DFT results

diamond cubic Si, complex of interstitial hydrogen and sulfur at a substitutional site (H_i–S_Si), charge 0, spin 1/2, about C3v symmetry, nucleus: Si with 4 Si at 2.36 to 2.37 Å, 5.91 Å from the atom with the most spin, mean of 6 alike by hybrid DFT (HSE06) (remark: the cell is far too small for this state; the isotropic part lacks core polarization) => Si-29 contact hyperfine constant -16.6 MHz, ²⁹Si anisotropic hyperfine parameter b (with A∥ = a + 2b) -0.57 MHz
4H-SiC [P63mc], Cd on Si's site, 4H polytype, charge +1, spin 3/2, on the hexagonal site of Si, about C3v symmetry, nucleus: Si with 4 C at 1.86 to 1.88 Å, 1.86 Å from the atom with the most spin, mean of 3 alike, the higher in isotropic coupling's size of 2 such by PBEsol on HSE06 geometries (remark: the isotropic part lacks core polarization) => Si-29 contact hyperfine constant 4.21 MHz, ²⁹Si anisotropic hyperfine parameter b (with A∥ = a + 2b) -0.36 MHz